Computed values

harmonic transition-state theory on r2SCAN+rVV10//rev-vdW-DF2 gives the reaction Ta(Cp)* → Ta* + (Cp)* on Si-terminated TaSi2(10-12) precovered with 15.7 Si per nm² (in-plane cell area 1.53 nm²) (remark: the same calculation in rev-vdW-DF2 missed its lab check on clean surfaces' barriers; the surface itself rearranges; the layer has a lower arrangement that the search missed; the layer is metastable; DFT didn't follow the whole path) a log₁₀ of the forward rate constant k<sub>f</sub> (s⁻¹) at 200 °C of -24.6, a log₁₀ of the forward rate constant k<sub>f</sub> (s⁻¹) at 300 °C of -18.0 and a log₁₀ of the forward rate constant k<sub>f</sub> (s⁻¹) at 400 °C of -13.3. harmonic transition-state theory on RPBE//rev-vdW-DF2 predicts that the reaction AlH(CH3)2* → Al(CH3)2* + H* on Al/Rh-terminated RhAl(110) precovered with 5.9 Cl per nm² (1.01 nm² cell) (remark: a bond is so stretched that an adsorbate may be little more than its pieces; the layer rearranges into a higher form than its reference, and a lower one may exist; it may split as it lands) has a log₁₀ of the forward rate constant k<sub>f</sub> (s⁻¹) at 200 °C of 12.7, a log₁₀ of the forward rate constant k<sub>f</sub> (s⁻¹) at 300 °C of 12.8 and a log₁₀ of the forward rate constant k<sub>f</sub> (s⁻¹) at 400 °C of 12.8. harmonic transition-state theory on rev-vdW-DF2 gives the reaction Ti(N(CH3)2)2Cl2* → Ti(N(CH3)2)Cl2* + N(CH3)2* on Al-terminated Al3Ti(110) precovered with 2.9 N(CH3)2 per nm² (in-plane cell area 1.4 nm²) (remark: this method missed its lab check on clean surfaces' barriers; the layer rearranges into a higher form than its reference, and a lower one may exist; may be too fast, as any rise to the separated fragments isn't counted) a log₁₀ of the forward rate constant k<sub>f</sub> (s⁻¹) at 200 °C of -0.1, a log₁₀ of the forward rate constant k<sub>f</sub> (s⁻¹) at 300 °C of 2.0, a log₁₀ of the forward rate constant k<sub>f</sub> (s⁻¹) at 400 °C of 3.4 and a base-10 logarithm of the reaction probability per incident gas molecule at 300 °C, if not blocked by the layer of -14.4. harmonic transition-state theory on optB88-vdW//rev-vdW-DF2 predicts that the bond scission of adsorbed SiI<sub>3</sub>OH that gives SiI<sub>3</sub>* and OH* on the Si-terminated (110) surface of Mo<sub>5</sub>Si<sub>3</sub> (remark: the same calculation in rev-vdW-DF2 missed its lab check on barriers; an adsorbed state has a lower form, perhaps behind a barrier; the path may rise further; only an estimate, as no saddle converged) has a log₁₀ of the forward rate constant k<sub>f</sub> (s⁻¹) at 200 °C of 10.6, a log₁₀ of the forward rate constant k<sub>f</sub> (s⁻¹) at 300 °C of 11.0 and a log₁₀ of the forward rate constant k<sub>f</sub> (s⁻¹) at 400 °C of 11.3. harmonic transition-state theory on optB88-vdW//rev-vdW-DF2 predicts that Al(N(CH<sub>3</sub>)<sub>2</sub>)(EtCp)(ads) → Al(N(CH<sub>3</sub>)<sub>2</sub>)(ads) + EtCp(ads) on IrAl(110) (mixed Al/Ir termination) (remark: the same calculation in rev-vdW-DF2 missed its lab check on barriers; an adsorbate's ring lies on the surface, and has nearly left its metal) has a log₁₀ of the forward rate constant k<sub>f</sub> (s⁻¹) at 200 °C of 9.7, a log₁₀ of the forward rate constant k<sub>f</sub> (s⁻¹) at 300 °C of 10.4 and a log₁₀ of the forward rate constant k<sub>f</sub> (s⁻¹) at 400 °C of 10.8. harmonic transition-state theory on RPBE//rev-vdW-DF2 predicts that the reaction HI* → H* + I* on Al-terminated γ-TiAl(110) precovered with 7.3 I per nm² (in-plane cell area 1.37 nm²) (remark: the surface itself rearranges; the layer rearranges into a lower form than its reference; the layer has a lower arrangement that the search missed; counts from the reactant's rearranged layer; the search may have missed a lower arrangement of the layer; may include a further rebuilding of the surface; the reactant is unbound in this method, so this means little) has a log₁₀ of the forward rate constant k<sub>f</sub> (s⁻¹) at 200 °C of 4.3, a log₁₀ of the forward rate constant k<sub>f</sub> (s⁻¹) at 300 °C of 5.8 and a log₁₀ of the forward rate constant k<sub>f</sub> (s⁻¹) at 400 °C of 6.8. harmonic transition-state theory on optB88-vdW//rev-vdW-DF2 gives the reaction Al(N(CH3)2)2(Cp)* → Al(N(CH3)2)2* + (Cp)* on Al-terminated NiAl(100) (remark: the same calculation in rev-vdW-DF2 missed its lab check on barriers; an adsorbate's ring lies on the surface, and has nearly left its metal) a log₁₀ of the forward rate constant k<sub>f</sub> (s⁻¹) at 200 °C of 4.3, a log₁₀ of the forward rate constant k<sub>f</sub> (s⁻¹) at 300 °C of 6.3 and a log₁₀ of the forward rate constant k<sub>f</sub> (s⁻¹) at 400 °C of 7.7. harmonic transition-state theory on r2SCAN+rVV10//rev-vdW-DF2 predicts that the reaction C2* → 2 C* on Mo/Si-terminated tetragonal MoSi2(110) (remark: the same calculation in rev-vdW-DF2 missed its lab check on barriers; a much lower path may exist) has a log₁₀ of the forward rate constant k<sub>f</sub> (s⁻¹) at 200 °C of -10.1, a log₁₀ of the forward rate constant k<sub>f</sub> (s⁻¹) at 300 °C of -6.0, a log₁₀ of the forward rate constant k<sub>f</sub> (s⁻¹) at 400 °C of -3.1 and a log10 of the reverse reaction rate per site in s⁻¹ at unit coverages and 300 °C of -10.4. harmonic transition-state theory on r2SCAN+rVV10//rev-vdW-DF2 predicts that the reaction Mo(PhEt)2* → Mo(PhEt)* + PhEt* on Mo(321) precovered with 5.4 CO per nm² (1.67 nm² cell, PhEt: ethylbenzene) (remark: the same calculation in rev-vdW-DF2 missed its lab check on clean surfaces' barriers; an adsorbate's ring lies on the surface, and has nearly left its metal; may be too fast, as any rise to the separated fragments isn't counted) has a log₁₀ of the forward rate constant k<sub>f</sub> (s⁻¹) at 200 °C of 7.1, a log₁₀ of the forward rate constant k<sub>f</sub> (s⁻¹) at 300 °C of 8.1 and a log₁₀ of the forward rate constant k<sub>f</sub> (s⁻¹) at 400 °C of 8.8. harmonic transition-state theory on rev-vdW-DF2 predicts that the reaction Ru(acac)2(CO)2* → Ru(acac)2(CO)* + CO* on Ru(10-15) precovered with 1.2 acac per nm² (1.69 nm² cell, acac: acetylacetonate) (remark: this method missed its lab check on clean surfaces' barriers; may be too fast, as any rise to the separated fragments isn't counted) has a log₁₀ of the forward rate constant k<sub>f</sub> (s⁻¹) at 200 °C of 8.2, a log₁₀ of the forward rate constant k<sub>f</sub> (s⁻¹) at 300 °C of 9.2 and a log₁₀ of the forward rate constant k<sub>f</sub> (s⁻¹) at 400 °C of 9.8. harmonic transition-state theory on r2SCAN+rVV10//rev-vdW-DF2 gives the elementary step CH<sub>3</sub>CH<sub>2</sub>CH<sub>2</sub>CH<sub>2</sub>* + * → CH<sub>3</sub>CH<sub>2</sub>CH<sub>2</sub>CH* + H* on Ir(100) (remark: the same calculation in rev-vdW-DF2 missed its lab check on barriers) a log₁₀ of the forward rate constant k<sub>f</sub> (s⁻¹) at 200 °C of 12.4, a log₁₀ of the forward rate constant k<sub>f</sub> (s⁻¹) at 300 °C of 12.5, a log₁₀ of the forward rate constant k<sub>f</sub> (s⁻¹) at 400 °C of 12.7 and a log10 of the reverse reaction rate per site in s⁻¹ at unit coverages and 300 °C of 7.2. harmonic transition-state theory on RPBE//rev-vdW-DF2 gives the SiH<sub>3</sub>CH<sub>3</sub>* → CH<sub>3</sub>* + SiH<sub>3</sub>* step on a mixed Co/Si-terminated CoSi(100) slab carrying 3.4 co-adsorbed CO per nm² (in-plane cell area 1.17 nm²) a log₁₀ of the forward rate constant k<sub>f</sub> (s⁻¹) at 200 °C of 0.3, a log₁₀ of the forward rate constant k<sub>f</sub> (s⁻¹) at 300 °C of 2.5, a log₁₀ of the forward rate constant k<sub>f</sub> (s⁻¹) at 400 °C of 4.1, a log10 of the reverse reaction rate per site in s⁻¹ at unit coverages and 300 °C of 3.3 and a base-10 logarithm of the reaction probability per incident gas molecule at 300 °C, if not blocked by the layer of -9.2. harmonic transition-state theory on RPBE//rev-vdW-DF2 gives the elementary step SiF<sub>4</sub>* + * → SiF<sub>3</sub>* + F* on Pt(111) (remark: the reactant is unbound in this method, so this means little) a log₁₀ of the forward rate constant k<sub>f</sub> (s⁻¹) at 200 °C of -4.5, a log₁₀ of the forward rate constant k<sub>f</sub> (s⁻¹) at 300 °C of -1.7 and a log₁₀ of the forward rate constant k<sub>f</sub> (s⁻¹) at 400 °C of 0.3. harmonic transition-state theory on rev-vdW-DF2 gives the SiH<sub>2</sub>Br<sub>2</sub>* → SiHBr<sub>2</sub>* + H* step on ZrSi<sub>2</sub>(021) with Si termination and axes c < a < b (remark: this method missed its lab check on barriers) a log₁₀ of the forward rate constant k<sub>f</sub> (s⁻¹) at 200 °C of 12.4, a log₁₀ of the forward rate constant k<sub>f</sub> (s⁻¹) at 300 °C of 12.5, a log₁₀ of the forward rate constant k<sub>f</sub> (s⁻¹) at 400 °C of 12.6, a log10 of the reverse reaction rate per site in s⁻¹ at unit coverages and 300 °C of 1.7 and a common logarithm of the reaction probability per molecule striking the surface from the gas at 300 °C of -0.2. harmonic transition-state theory on optB88-vdW//rev-vdW-DF2 gives CH<sub>3</sub>CH<sub>2</sub>OH* dissociation to CH<sub>2</sub>CH<sub>2</sub>OH* and H* on Rh(111) with 1.9 preadsorbed methylcyclopentadienyl groups per nm² (in-plane cell area 1.57 nm²) (remark: the same calculation in rev-vdW-DF2 missed its lab check on clean surfaces' barriers) a log₁₀ of the forward rate constant k<sub>f</sub> (s⁻¹) at 200 °C of 4.5, a log₁₀ of the forward rate constant k<sub>f</sub> (s⁻¹) at 300 °C of 5.8, a log₁₀ of the forward rate constant k<sub>f</sub> (s⁻¹) at 400 °C of 6.7 and a log10 of the reverse reaction rate per site in s⁻¹ at unit coverages and 300 °C of 6.8. harmonic transition-state theory on r2SCAN+rVV10//rev-vdW-DF2 gives the reaction cyclo[CH(SiH<sub>2</sub>)CHCHCHCH]* → (Cp)* + SiH<sub>2</sub>* on Co/Si-terminated CoSi<sub>2</sub>(110) (remark: the same calculation in rev-vdW-DF2 missed its lab check on barriers) a log₁₀ of the forward rate constant k<sub>f</sub> (s⁻¹) at 200 °C of 6.5, a log₁₀ of the forward rate constant k<sub>f</sub> (s⁻¹) at 300 °C of 7.8, a log₁₀ of the forward rate constant k<sub>f</sub> (s⁻¹) at 400 °C of 8.7 and a log10 of the reverse reaction rate per site in s⁻¹ at unit coverages and 300 °C of 6.8.